Compound	Symmetry	System	Functional	Remark	Result
amorphous InZnO_x (In/Zn = 5/1)	-	O atom (bonded to 4 In; 3.42 Å from the defect) at interstitial H (charge -1; as a hydroxyl; nearest metals In at 2.6 Å, In at 3.0 Å, In at 3.0 Å, In at 3.3 Å and In at 3.3 Å)	r²SCAN	such values missed their lab check; a learned potential made the glass; the structure isn't a minimum in HSE06; it may ionize in a larger cell; metals trap two of the electrons, and in HSE06 such forms are almost never as stable as charge +1; includes a lasting rearrangement of the glass; the sign means little, as η is near 1	C_Q (e²qQ/h) of ¹⁷O 1.70 MHz; η (EFG) 0.99
α-Al2O3	R-3c	Si on Al's site next to Y on Al's site, charge 0, spin 1/2, about C3 symmetry, nucleus: O with 4 Al at 1.86 to 2.00 Å, 4.91 Å from the atom with the most spin, mean of 3 alike	DD-PBE0 on HSE06 geometries	this charge is never the stable one	isotropic part of the ¹⁷O hyperfine tensor -2.85 MHz; anisotropic ¹⁷O hyperfine coupling constant b (A∥ = a + 2b) -0.53 MHz; quadrupolar coupling constant χ of oxygen-17 2.90 MHz; Voronoi spin population of the atom 0.003 electrons
clean (010) face of beta-Ga₂O₃	-	etch step *OH + *OH → *O + H2O(g) (H2O forming from OH and a neighbouring OH; once the site has reacted with 2 HCl), 1.37 nm² cell	HSE06-D3(BJ)//r2SCAN+rVV10	not checked against measurements; the initial surface may have a lower form; the surface is metastable, as it has a lower form	reaction energy E_rxn with the separated products as the final state 2.44 eV; ΔE_r with products still adsorbed 1.06 eV
amorphous InZnO_x (In/Zn = 1/1)	-	O atom (bonded to 2 In and 3 Zn; to 2 In and 2 Zn without the defect; 2.67 Å from the defect) at an O vacancy (charge 0; the missing O was bonded to 2 In and 2 Zn; nearest metals Zn at 1.7 Å, In at 1.8 Å, In at 2.1 Å, Zn at 2.3 Å and Zn at 3.0 Å)	r²SCAN	not checked against measurements; a learned potential made the glass; with the core hole its sign may differ	O 1s binding energy shift in the initial-state approximation, relative to the O mean in the pristine film 0.21 eV; initial-state oxygen 1s core-electron binding energy minus that of the same atom without the defect 0.30 eV
amorphous InGaO_x (In/Ga = 3/1)	-	O atom (neighbours In at 2.12 Å (which has 5 O), In at 2.22 Å (6 O), In at 2.26 Å (6 O), In at 2.26 Å (6 O); 2.33 Å from the defect) at an O vacancy (charge +2; the missing O was bonded to 2 In and 1 Ga; nearest metals Ga at 2.3 Å, In at 2.5 Å, In at 2.5 Å, Ga at 2.6 Å and In at 2.9 Å), 1 eV broadening, energy scale calibrated to ZnO's measured peak	LAK with a full core hole on r2SCAN geometries	such values missed their lab check; a learned potential made the glass	O K-edge XANES onset energy at σ = 0.25 Mb 531.67 eV; centroid energy of the O K-edge absorption spectrum between 528 and 548 eV 538.09 eV; O K-edge XAS peak position (1st of 2 peaks) 533.9 eV; O K-edge NEXAFS peak energy (2nd peak out of 2) 539.0 eV
zircon (ZrSiO₄)	-	substitutional Ru on the Si site (Ru_Si)	HSE	a further charge may be stable	highest stable charge state 2 e
a-In–Ga–Zn–O with cation ratio In:Ga:Zn = 3:1:1	-	Zn atom (bonded to 3 O at 1.88 to 1.93 Å), defect-free, quenched sample 6	r²SCAN	such values missed their lab check; a learned potential made the glass	C_Q(⁶⁷Zn) 51.0 MHz; η (EFG) 0.32
tetragonal Al₃Ru₂	I4/mmm	Ir diffusing by the vacancy mechanism, on Al's site, paired with a vacancy of Al	optB86b-vdW on r2SCAN geometries	not checked against measurements; an upper bound; activation energies built on it missed their lab check	E_m in the (001) plane 1.30 eV; E_m (3D), upper bound 2.82 eV; E_saddle,max (solute hops) − E_min (solute–vacancy pair) 0.62 eV
amorphous In-Ga-Zn oxide (In:Ga:Zn = 3:2:1)	-	O atom (bonded to 1 Ga and 2 Zn; 2.84 Å from the defect) at interstitial H (charge -1; as H on metal; nearest metals Ga at 1.6 Å, Zn at 1.8 Å, Ga at 2.9 Å, Ga at 3.2 Å and In at 3.4 Å)	r²SCAN	not checked against measurements; a learned potential made the glass; usually not the lowest form at this charge; without the cell's charged background, about 0.2 eV higher per unit of positive charge; with the core hole its sign may differ	O 1s binding energy shift in the initial-state approximation, relative to the O mean in the pristine film -0.18 eV; initial-state oxygen 1s core-electron binding energy minus that of the same atom without the defect 0.03 eV
Be atom dissolved interstitially in amorphous W₄N	-	relaxed from the largest voids, mean over sites	r²SCAN	a learned potential made the glass	local magnetic moment of Be at the transition state of the lowest-barrier jump 0 μ_B; NN distance of Be (saddle point, lowest-barrier hop) 1.83 Å
a-In–Ga–Zn–O with cation ratio In:Ga:Zn = 1:1:4	-	O atom (bonded to 1 In and 3 Zn; 3.86 Å from the defect) at interstitial H (charge +1; as a hydroxyl; nearest metals Zn at 2.4 Å, Zn at 2.5 Å, Zn at 2.5 Å, Zn at 2.7 Å and In at 3.2 Å)	LAK on r2SCAN geometries	such values missed their lab check; a learned potential made the glass; the sign means little, as η is near 1	C_Q (e²qQ/h) of ¹⁷O 0.90 MHz
bare, unpassivated (-111) surface of the monoclinic polymorph of HfO₂	-	O atom (bonded to C; 5.4 Å above the adsorbate-free surface's top heavy atom) of intact adsorbed W(CO)6, coverage 0.76 per nm²	PBEsol ΔSCF on r2SCAN+rVV10 geometries	its lab check passed, but had no case like this	O 1s BE (vs. E_vac of the adsorbate-free surface, one-point calibration to experiment) 537.98 eV; O 1s binding energy shift relative to the substrate peak 2.32 eV